Mg2Hg3Zn2Te7 (R3m), -2.25% biaxial strain in the (10-10) plane | DFT (PBEsol) | mean atomic volume 31.6 Å³ per atom
C6 Si3 Sn1 Ti2 (P1) | DFT (PBEsol) | DOS near EF (about ±0.4 eV) 0.264 states/eV per atom